Computed values

PBEsol predicts that the (100) surface of Mg4ZnO5 [C2/m] (12.9 Å film) has an ionization potential of 4.31 eV.

PBEsol gives a neutral vacant N site (next to 3 Ge) in Ge5SiN8 [#82] (28-atom cell) (remark: doubtful: the moment doesn't fit the electron count, so bands are partly filled on this k-mesh) a computed widest gap near the Fermi level of 0.667 eV and a computed gap between filled and empty levels of 0.000 eV.

PBE+D4 predicts that AlIn4P5 [#160] has an elastic constant C13 of 38.70 GPa, an elastic constant C33 of 131.6 GPa and an elastic constant C44 of 29.43 GPa.

HSE06 gives the (001) cubic strontium disilicide surface (9.8 Å film) a work function of 3.82 eV.

PBEsol gives spinel magnesium thioaluminate a highest zone-centre vibration of the computed cell of 422.8 cm⁻¹.

r²SCAN predicts that Si3C [#166] has a density of states within about 0.4 eV of the Fermi level of 0.127 states/eV per atom.

PBEsol gives the (11-20) surface of Co2Cu [P-3m1] (3.7 Å film) a mean distance to the nearest neighbour of 2.321 Å, a distance between the film's outermost nuclei of 2.439 Å and a shortest distance between two atoms of 2.217 Å.

PBE gives NaLiTi4O8 [F-43m] a volume of 11.3 Å³ per atom.

PBEsol predicts that the (11-20) AlIn2AsSb2 surface [#156] (9.0 Å film) has an ionization potential of 4.71 eV.

PET-MAD-S 1.6 (machine-learned potential) gives the (110) Al2CuTi surface [#123] (4.0 Å film) a surface energy of 1.55 J/m².

RPBE gives a (111) film of SrH2 (about 10 Å thick) a computed smallest direct gap of 3.244 eV.

HSE06@PBE gives BiSb3Se3Te3 [Cm] a computed widest gap near the Fermi level of 0.367 eV and a computed gap between filled and empty levels of 0.367 eV.

PBEsol0 gives N substituting for O (site 4 of 4) in zinc metasilicate (ZnSiO3) [#44] (8.33% N) (remark: doubtful) a computed widest gap near the Fermi level of 2.892 eV.

PBE gives the (010) InAlSc4N6 surface [#12] (4.7 Å film) a work function of 3.22 eV.

PBEsol gives a neutral vacant Hf site in HfTi3CN3 [#160] (under +4.5% of biaxial strain in the (0001) plane, 32-atom cell) a mean outward shift of the defect site's first shell of neighbours of 0.099 Å and a largest shift of a host atom of 0.103 Å.

r²SCAN predicts that the (110) surface of chalcopyrite BeSnAs2 [I-42d] (15.8 Å film) has a surface energy of 0.85 J/m².